| formula | symmetry | case | theory | remark | ²⁷Al isotropic hyperfine coupling constant [MHz] | b(²⁷Al) = (A_∥ − A_iso)/2 [MHz] |
|---|---|---|---|---|---|---|
| α-Al2O3 | R-3c, #167 | Mg at the Al position (Mg(Al)), charge 0, spin 1/2, about C1 symmetry, nucleus: Al with 6 O at 1.85 to 1.95 Å, 1.94 Å from the atom with the most spin | r2SCAN on HSE06 geometries | the isotropic part lacks core polarization | -13.8 | 0.66 |